Computed values

crystal  system  functional  remark  result
the reaction BH2F* → BHF* + H* on Mo(321)  -  harmonic transition-state theory on r2SCAN+rVV10//rev-vdW-DF2  the same calculation in rev-vdW-DF2 missed its lab check on barriers  log10 of the forward rate coefficient in s⁻¹ at 200 °C 13.0; log10 of the forward rate coefficient in s⁻¹ at 300 °C 13.1; log10 of the forward rate coefficient in s⁻¹ at 400 °C 13.1; 300 °C reverse rate constant per site at unit coverages, log10(k/s⁻¹) 6.5; log10 γ at 300 °C, γ = reaction probability per gas-surface collision 0.0
the reaction CH3C(O)2CHC(CH3)O* → acac* + O* on Rh(211)  acac: acetylacetonate  harmonic transition-state theory on optB88-vdW//rev-vdW-DF2  the same calculation in rev-vdW-DF2 missed its lab check on barriers  log10 of the forward rate coefficient in s⁻¹ at 200 °C 9.6; log10 of the forward rate coefficient in s⁻¹ at 300 °C 10.2; log10 of the forward rate coefficient in s⁻¹ at 400 °C 10.7; 300 °C reverse rate constant per site at unit coverages, log10(k/s⁻¹) 0.4
reaction MoHCp2* → MoH(Cp)* + (Cp)* on Si-terminated hexagonal MoSi2(10-11)  -  harmonic transition-state theory on RPBE//rev-vdW-DF2  the surface itself rearranges; a stray imaginary mode, so a lower structure may lie near; no saddle was found on the path  log10 of the forward rate coefficient in s⁻¹ at 200 °C 13.0; log10 of the forward rate coefficient in s⁻¹ at 300 °C 13.1; log10 of the forward rate coefficient in s⁻¹ at 400 °C 13.1
the reaction CH3CH2CH2C* → CH3CH2CHC* + H* on Ru(10-11)  -  harmonic transition-state theory on r2SCAN+rVV10//rev-vdW-DF2  the same calculation in rev-vdW-DF2 missed its lab check on barriers  log10 of the forward rate coefficient in s⁻¹ at 200 °C 8.6; log10 of the forward rate coefficient in s⁻¹ at 300 °C 9.4; log10 of the forward rate coefficient in s⁻¹ at 400 °C 10.0; 300 °C reverse rate constant per site at unit coverages, log10(k/s⁻¹) 7.3